Simulation summary

formula  symmetry  system  theory  result
tetragonal CaTiO3  I4/mcm  -  DFT (r2SCAN)  lowest optical phonon at the zone centre (negative if imaginary) -106.1 cm⁻¹
InAg4La  Cmmm  -  WC  density of states within about 0.2 eV of the Fermi level 0.487 states/eV per atom
Pb4O2TeSe  Amm2  -  DFT (r2SCAN)  density 8.394 g/cm³; mean distance to the nearest neighbour 2.589 Å; lattice constant a 6.968 Å; lattice constant b 4.057 Å; lattice constant c 14.94 Å; mean distance from the Pb site to its 2 nearest neighbours 2.402 Å
TiNi5Cu2  I4/mmm  -0.8% biaxial strain in the (001) plane  r2SCAN+rVV10  energy relative to the unstrained cell 0.857 meV/atom; mean in-plane stress, positive in tension -1.537 GPa
NpP2  P4/nmm  -  DFT (r2SCAN)  volume 19.2 Å³ per atom
InSe2  P-3m1  -  hybrid DFT (HSE06)  density of states within about 0.2 eV of the Fermi level 0.514 states/eV per atom; mean Fermi velocity 6.994 10⁵ m/s
nickel(II) tungstate  P2/c  under uniaxial strain of +3% in the [010] direction  DFT (r2SCAN)  net moment 0.33 μB per atom
BiAs7S12  Pm  -  rVV10  hole mass (harmonic mean over directions) 1.147 m_e